Computed values

* stannite copper cadmium germanium sulfide: GGA-PBEsol bulk modulus 80 GPa
* C49 titanium disilicide, +2% biaxial strain in the (100) plane, other dimensions held: HISS theoretical band gap 0.00 eV [experiment: unstrained TiSi2 (C49, Cmcm): band gap 0 eV (metallic, no gap)]
* Ru2TiP2 (I4/mmm, #139): TM formation energy -0.71 eV per atom
* LaSb2O4I (P4/mmm, #123): r²SCAN formation energy -2.08 eV per atom
* ZrCoCuZn (F-43m): MS-B86bl formation energy -0.25 eV per atom
* HZO (C2/m, #12), on the lattice of HfTiO4: GGA-PBEsol theoretical smallest direct gap 4.417 eV
* PtNiCo4Fe6 (C2/m, #12): GGA-PBEsol density of states within about 0.4 eV of the Fermi level 0.981 states/eV per atom, spin polarisation near the Fermi level -60.81 %, shear modulus (Hill average) 50.92 GPa, Young's modulus (Hill average) 140.9 GPa, largest spin moment on one atom 2.762 μB, Poisson's ratio (Hill average) 0.383
* HfP2 (P4/nmm): r²SCAN density of states within about 0.2 eV of the Fermi level 0.310 states/eV per atom